Simulation summary

r2SCAN+rVV10 predicts that a rhombohedral Ba₂NF(0001)/InSe(0001) (P6₃/mmc) junction has a work of separation of 0.450 J/m², a minimum distance across the interface d_min of 3.11 Å and an interface dipole of -1.47 eV.
r2SCAN+rVV10 gives P-4m2 InGaP2(001) [zincblende (100)] on I4/mmm Ca2ZnN2(001) a work of separation of 1.22 J/m², a minimum distance across the interface d_min of 1.91 Å and an interface dipole of 2.93 eV.
r2SCAN+rVV10 gives R-3m PdCoO2(01-12) on P42/nmc HfO2(100) (remark: this method failed a lab check: work of separation) a work of separation of 1.44 J/m².
r2SCAN+rVV10 gives a rock-salt NbN(100)/tetragonal BaSrTi₂O₆(100) [perovskite (110)] junction a minimum distance across the interface d_min of 1.98 Å and an interface dipole of -0.641 eV.